Computed values

Formula, Case, Method, Remark, Dipolar hyperfine constant T(¹⁸³W) (A∥ = A_iso + 2T) [MHz]
monoclinic hafnia, "Si(Hf)–W(Hf) pair, charge -1, spin 1/2, about C1 symmetry, nucleus: W with 7 O at 2.04 to 2.18 Å, part of the defect and with the most spin", PBEsol on HSE06 geometries, "transition-metal guests' couplings missed their lab check; may be spin-contaminated; the orbital term is left out, and may be large; the isotropic part lacks core polarization", -17.9